First-principles data

Task: estimate the scalar-relativistic r²SCAN result for the Mn + Tc system (two neutral atoms in free space) (lowest state found, E(AB) − E(A) − E(B)) (remark: not checked against measurements).
Answer: interaction potential at an internuclear distance of 0.6 Å 974.6 eV, interaction potential at an internuclear distance of 0.7 Å 528.2 eV and interaction potential at an internuclear distance of 0.8 Å 291.8 eV

Q: What does scalar-relativistic LDA give for a system of two uncharged Hg atoms in free space (lowest state found, E(AB) − E(A) − E(B)) (remark: not checked against measurements)?
A: The interaction potential at an internuclear distance of 1.6 Å is 31.89 eV, the interaction potential at an internuclear distance of 1.8 Å is 13.38 eV, the interaction potential at an internuclear distance of 2 Å is 5.381 eV, the interaction potential at an internuclear distance of 2.2 Å is 1.978 eV, the interaction potential at an internuclear distance of 2.4 Å is 0.570 eV and the interaction potential at an internuclear distance of 2.6 Å is 0.017 eV.

Q: What does scalar-relativistic r²SCAN give for an isolated pair of neutral K and Xe atoms (lowest electronic state found, relative to the separate atoms) (remark: not checked against measurements)?
A: The interaction potential at an internuclear distance of 3.25 Å is 0.186 eV, the interaction potential at an internuclear distance of 3.5 Å is 0.093 eV and the interaction potential at an internuclear distance of 3.75 Å is 0.049 eV.

Task: estimate the scalar-relativistic Hartree-Fock result for an isolated pair of neutral Al and Ru atoms (lowest electronic state found, relative to the separate atoms) (remark: not checked against measurements).
Answer: interaction potential at an internuclear distance of 0.2 Å 10443.2 eV, interaction potential at an internuclear distance of 0.25 Å 6400.6 eV, interaction potential at an internuclear distance of 0.3 Å 4187.6 eV, interaction potential at an internuclear distance of 0.35 Å 2902.7 eV, interaction potential at an internuclear distance of 0.4 Å 2091.8 eV and interaction potential at an internuclear distance of 0.45 Å 1507.9 eV

Q: What does scalar-relativistic PBE0 give for the P + Co system (two neutral atoms in free space) (lowest state found, E(AB) − E(A) − E(B)) (remark: not checked against measurements)?
A: The interaction potential at an internuclear distance of 0.2 Å is 7733.9 eV, the interaction potential at an internuclear distance of 0.25 Å is 4899.3 eV, the interaction potential at an internuclear distance of 0.3 Å is 3197.5 eV, the interaction potential at an internuclear distance of 0.35 Å is 2169.8 eV, the interaction potential at an internuclear distance of 0.4 Å is 1512.2 eV and the interaction potential at an internuclear distance of 0.45 Å is 1082.5 eV.

Q: What does scalar-relativistic r²SCAN give for the F + Ne system (two neutral atoms in free space) (lowest state found, E(AB) − E(A) − E(B)) (remark: not checked against measurements)?
A: The interaction potential at an internuclear distance of 0.3 Å is 960.2 eV, the interaction potential at an internuclear distance of 0.35 Å is 663.3 eV, the interaction potential at an internuclear distance of 0.4 Å is 467.0 eV, the interaction potential at an internuclear distance of 0.45 Å is 332.6 eV, the interaction potential at an internuclear distance of 0.5 Å is 239.7 eV and the interaction potential at an internuclear distance of 0.6 Å is 129.6 eV.

Q: What does scalar-relativistic Hartree-Fock give for a system of two uncharged N atoms in free space (lowest state found, E(AB) − E(A) − E(B)) (remark: not checked against measurements)?
A: The interaction potential at an internuclear distance of 0.05 Å is 10186.7 eV, the interaction potential at an internuclear distance of 0.07 Å is 6530.9 eV, the interaction potential at an internuclear distance of 0.1 Å is 3929.0 eV, the interaction potential at an internuclear distance of 0.125 Å is 2774.9 eV, the interaction potential at an internuclear distance of 0.15 Å is 2040.3 eV and the interaction potential at an internuclear distance of 0.2 Å is 1196.9 eV.

Q: What does scalar-relativistic CCSD(T) give for the C + V system (two neutral atoms in free space) (lowest state found, E(AB) − E(A) − E(B)) (remark: not checked against measurements)?
A: The interaction potential at an internuclear distance of 0.1 Å is 10057.5 eV, the interaction potential at an internuclear distance of 0.125 Å is 7050.5 eV, the interaction potential at an internuclear distance of 0.15 Å is 5185.2 eV, the interaction potential at an internuclear distance of 0.2 Å is 3031.0 eV, the interaction potential at an internuclear distance of 0.25 Å is 1888.7 eV and the interaction potential at an internuclear distance of 0.3 Å is 1241.7 eV.